DFT (r2SCAN) gives Lu3Os4Si13 [Pm-3n] a lightness (L*) of 75, a CIE 1976 a* coordinate of 0.00, a CIELAB b* of 2 and a C* (CIELAB color) of 2.
DFT (r2SCAN) predicts that triclinic Sc4ZrIn2 intermetallic [P-1] has a Sc 3d PDOS at EF (states/eV/Sc atom) of 0.72, a Zr 4d PDOS at EF (states/eV/Zr atom) of 0.85, an In 5s PDOS at EF (states/eV/In atom) of 0.015 and an In 5p PDOS at EF (states/eV/In atom) of 0.24.
DFT (r2SCAN) gives tetragonal barium gallium germanide Ba5Ga2Ge [I4/mcm] an on-site magnetic moment m_Ga of 0.04 μB.
r2SCAN+U predicts that Cu3V4O12 [Im-3] has an on-site magnetic moment m_Cu of 0.58 μB, an on-site magnetic moment m_V of -0.42 μB and an on-site magnetic moment m_O of 0.12 μB.
DFT (r2SCAN) predicts that tetragonal palladium zinc selenide Pd5ZnSe [P4/mmm] has a N(EF) of 0.26 per eV per atom.
hybrid DFT (HSE06) predicts that cubic bismuth rhodium sulfide BiRhS [P2_13] has a calculated minimum direct band gap of 1.31 eV, a calculated band-gap energy (incl. SOC) of 0.75 eV and a calculated min. direct gap (incl. SOC) of 1.11 eV.
r2SCAN+rVV10 predicts that triclinic indium selenide InSe3 [P1] has a shortest Se–Se distance of 2.36 Å and a minimum indium–selenium bond distance d_min of 2.54 Å.
DFT (r2SCAN) predicts that Sr6Rh5O15 [R32] has a ∂Eg/∂p of 11.4 meV/GPa, a calculated band gap volume deformation potential of -1.10 eV, a calculated change in the smallest direct energy gap per unit volumetric strain of -1.21 eV, a volume dependence of the magnetic moment, ∂ln m/∂ln V of 4.28 and a hydrostatic bulk modulus of 96.6 GPa.
DFT (r2SCAN) gives hexagonal scandium gallium germanide Sc3Ga4Ge2 [P-62m] an enthalpy of formation of -0.55 eV/atom.
DFT (r2SCAN) gives orthorhombic palladium hafnium germanide Pd2HfGe [Cmcm] a real part of the dielectric function at 633 nm of 4.2 and an Im(ε) at 633 nm of 20.
DFT (r2SCAN) predicts that hexagonal Zr6CoPd2 intermetallic [P-62m] has a mean Bader effective charge QB of Zr of 0.97 e, a mean Bader effective charge QB of Co of -2.01 e and a mean Bader effective charge QB of Pd of -1.90 e.
DFT (r2SCAN) predicts that rhombohedral Sc4MgRh2 intermetallic [R-3m] has a Sc 3d PDOS at EF (states/eV/Sc atom) of 0.90 and a Rh 4d PDOS at EF (states/eV/Rh atom) of 0.16.